Calculated properties

Calculations on imiterite (Ag2HgS2) (P21/c) with DFT (r2SCAN) yield an energy of formation of -0.17 eV/atom. With DFT (r2SCAN), we obtain for YWB4 (Pbam, #55) an energy of formation of -0.64 eV/atom. With rev-vdW-DF2, we obtain for Nb5S2 (I4/mmm, #139) an energy of formation of -0.61 eV/atom. Calculations on CaZnOSe (P63mc) with DFT (r2SCAN) yield an energy of formation of -2.01 eV/atom. With DFT (r2SCAN), we obtain for In2Zr3Te6 (C2/m, #12) (no spin) an energy of formation of -0.82 eV/atom. With DFT (r2SCAN), we obtain for MgCd2Te3 (Cc) an energy of formation of -0.73 eV/atom. Calculations on Cs2TiO3 (Cmcm, #63) with r2SCAN+rVV10 yield an energy of formation of -2.68 eV/atom. With DFT (r2SCAN), we obtain for double perovskite NaBa2ReO6 an energy of formation of -2.55 eV/atom. Calculations on ordered Hg0.75Zn0.25Te (I-42m, #121) with r2SCAN+rVV10 yield an energy of formation of -0.25 eV/atom. Calculations on SrHf(BO3)2 (R-3, #148) with DFT (r2SCAN) yield an energy of formation of -3.20 eV/atom. Calculations on CsMgAlF6 (Imma, #74) with r2SCAN+rVV10 yield an energy of formation of -3.80 eV/atom. With DFT (r2SCAN), we obtain for Mn5GeSi2 (Amm2, #38) an energy of formation of -0.31 eV/atom. Calculations on La2Si3O9 (P6_3/m, #176) with DFT (r2SCAN) yield an energy of formation of -3.35 eV/atom. With DFT (r2SCAN), we obtain for CaPd3O4 (Pm-3n, #223) an energy of formation of -1.35 eV/atom. With r2SCAN+rVV10, we obtain for LiLuW2O8 (P2/c) an energy of formation of -2.77 eV/atom. Calculations on NaGeTaO5 (C2/c, #15) with r2SCAN+rVV10 yield an energy of formation of -2.54 eV/atom. With DFT (r2SCAN), we obtain for MgSc2S3 (P-3m1, #164) an energy of formation of -1.96 eV/atom. With DFT (r2SCAN), we obtain for orthorhombic perovskite LaTmO3 an energy of formation of -3.85 eV/atom. Calculations on bilayer Ruddlesden-Popper Sr3Mo2O7 with DFT (r2SCAN) yield an energy of formation of -2.70 eV/atom. With DFT (r2SCAN), we obtain for Pd3CdH (Pm-3m, #221) an energy of formation of -0.31 eV/atom. Calculations on TiS2 (Pnma) with DFT (r2SCAN) yield an energy of formation of -1.17 eV/atom. In experiments on TiS2 (P-3m1), the formation enthalpy is -407.1 kJ/mol, or -1.4064 eV/atom (298 K). Calculations on VTe2 (C2/m, #12) with r2SCAN+rVV10 yield an energy of formation of -0.45 eV/atom. Calculations on Ba2LaSbO6 (R-3, #148) with DFT (r2SCAN) yield an energy of formation of -2.86 eV/atom. Calculations on ordered Mg0.25Cd0.75Se (P-43m, #215) with hybrid DFT (HSE06) yield an energy of formation of -0.92 eV/atom. With r2SCANh, we obtain for Ag2CdSiTeSe3 (P1) an energy of formation of -0.43 eV/atom. With r2SCAN+rVV10, we obtain for MgTa2S4 (P-3m1, #164) an energy of formation of -1.26 eV/atom. Calculations on Nb5Al2C3 (R-3m, #166) with r2SCAN+rVV10 yield an energy of formation of -0.64 eV/atom. Calculations on YCo2Ga3 (P6/mmm, #191) with DFT (r2SCAN) yield an energy of formation of -0.41 eV/atom. With r2SCAN+rVV10, we obtain for Ag3NSeO3 (R3c, #161) an energy of formation of -0.12 eV/atom. With DFT (r2SCAN), we obtain for PrRu2Al10 (Cmcm, #63) an energy of formation of -0.56 eV/atom. With rev-vdW-DF2, we obtain for BaCuSi (P6_3/mmc, #194) an energy of formation of -0.31 eV/atom. With r2SCAN+U+rVV10, we obtain for MoBr2Cl3 (P-1, #2) an energy of formation of -0.73 eV/atom.